Computed values

r2SCAN+U+rVV10 predicts that MnAl2Br2Cl6 in C2/m has a volume of 27.6 Å^3/atom.
DFT (r2SCAN) gives SrIn5Al in P4/mmm an elastic constant C11 of 68.7 GPa, an elastic constant C12 of 25.3 GPa, an elastic constant C13 of 31.0 GPa, an elastic constant C33 of 64.9 GPa, an elastic constant C44 of 18.1 GPa and an elastic constant C66 of 17.5 GPa.
DFT (r2SCAN) predicts that ScIr5Al4 in P4/mmm has a CIE L* of 72, a CIELAB a* of 1, a b* coordinate in CIELAB colour space of 3 and a C*ab of 3.
DFT (r2SCAN) predicts that Zr4TiCo in P4/mcc has a free-carrier plasma energy without interband screening of 1.94 eV, a minimum unscreened plasma energy over polarizations of 1.84 eV, a lowest-energy plasmon of 16.86 eV, a plasmonic quality factor −ε1/ε2 at 633 nm of 0.14, an absorptance averaged over the solar spectrum in the opaque limit of 37 % and a fraction of daylight transmitted by a 10-nm-thick film of 21 %.
hybrid DFT (HSE06) predicts that double perovskite CaMnTi2O6 in P42mc has a computed energy band gap of 2.56 eV.
DFT (r2SCAN) predicts that Ti4Ta2Ge5 in Ibam has a Re εr at 633 nm wavelength of 6.5 and an optical dielectric constant (imaginary part, 633 nm) of 23.
DFT (r2SCAN) predicts that LaAg2Si2 in P4/nmm has a Re εr at 633 nm wavelength of 2.9 and an optical dielectric constant (imaginary part, 633 nm) of 21.
DFT (r2SCAN) gives Sr2CaTeO6 in Fm-3m a ΔE(VB1–VB2) of 0.00 eV.